Calculated properties

At the RPBE level, W diffusion along the Σ7 (321)[-111] symmetric tilt grain boundary in fcc Rh (remark: the same calculation in r2SCAN missed its lab check) shows a segregation energy from its most stable site in bulk Rh (negative if bound) of -0.03 eV.